First-principles data

r²SCAN with semicore states gives a Zn atom (bonded to 4 O at 1.92 to 2.14 Å) in non-crystalline InGaZnO4 formed by cooling at 270 kelvin per picosecond (defect-free, melt-quenched sample 6) (remark: such values missed their lab check; a learned potential made the glass) a QCC C_Q for Zn-67 of 24.0 MHz.
LAK on r²SCAN geometries predicts that a Zn atom (bonded to 4 O; 2.37 Å from the defect) at an O vacancy (charge 0; the missing O was bonded to 4 Zn; nearest metals Zn at 1.5 Å, Zn at 1.6 Å, Zn at 2.3 Å, Zn at 2.4 Å and Zn at 3.6 Å) in amorphous Ga-Zn-O with Ga:Zn = 1:5 (remark: such values missed their lab check; a learned potential made the glass) has a QCC C_Q for Zn-67 of 19.3 MHz.
HSE06 on r²SCAN geometries gives a Zn atom (bonded to 4 O at 1.98 to 2.04 Å) in amorphous In-Zn-O with In:Zn = 1:1 (defect-free, melt-quenched sample 3) (remark: such values missed their lab check; a learned potential made the glass; the sign means little, as η is near 1) a QCC C_Q for Zn-67 of -18.3 MHz.
r²SCAN gives a Zn atom (bonded to 4 O; 3.07 Å from the defect) at an O vacancy holding one H (charge -1; as H on metal; the missing O was bonded to 2 In and 2 Zn; nearest metals Zn at 1.9 Å, In at 2.1 Å, In at 2.1 Å, Zn at 2.5 Å and In at 3.2 Å) in amorphous indium gallium zinc oxide with an atomic ratio of In:Ga:Zn = 5:1:6 (remark: such values missed their lab check; a learned potential made the glass; it may ionize in a larger cell; metals trap two of the electrons, and in HSE06 such forms are almost never as stable as charge +1) a QCC C_Q for Zn-67 of 9.5 MHz and a ηQ of 0.80.
LAK on r²SCAN geometries gives a Zn atom (bonded to 4 O at 1.95 to 2.02 Å) (the higher in coupling of 2 such) in amorphous In-Zn-O with In:Zn = 1:3 (defect-free, melt-quenched sample 2) (remark: such values missed their lab check; a learned potential made the glass) a QCC C_Q for Zn-67 of -12.0 MHz.
r²SCAN gives a Zn atom (neighbours O at 1.87, 1.88, 2.07 and 2.21 Å; nearest metal Zn at 2.88 Å; 2.3 Å from the defect) at an O vacancy (charge +2; the missing O was bonded to 1 Ga and 3 Zn; nearest metals Zn at 1.8 Å, Zn at 2.3 Å, Zn at 2.3 Å, Ga at 2.3 Å and Ga at 3.2 Å) in amorphous indium gallium zinc oxide with an atomic ratio of In:Ga:Zn = 1:1:4 (remark: such values missed their lab check; a learned potential made the glass; includes a lasting rearrangement of the glass) a QCC C_Q for Zn-67 of 33.4 MHz and a ηQ of 0.83.